{"formula": "Sc4Ge2O", "sg": "I4/mmm, No. 139", "case": "Bi-for-Ge substitution (Bi_Ge), 1 of 10 replaced", "xc": "mBEEF", "N(E) within ~0.4 eV of E_F [states/eV per atom]": 0.730}
{"formula": "Ta3NbRu4", "sg": "P4/mmm, No. 123", "xc": "r2SCAN+rVV10", "N(E) within ~0.4 eV of E_F [states/eV per atom]": 0.768}
{"formula": "CaLaInSn", "sg": "F-43m, No. 216", "case": "neutral antisite Ca on the Sn sublattice (Ca_Sn), cell size N_atoms = 32", "xc": "DFT (r2SCAN)", "N(E) within ~0.4 eV of E_F [states/eV per atom]": 0.616}
{"formula": "MgSc2Au", "sg": "P4/mmm, No. 123", "xc": "DFT (r2SCAN)", "N(E) within ~0.4 eV of E_F [states/eV per atom]": 0.581}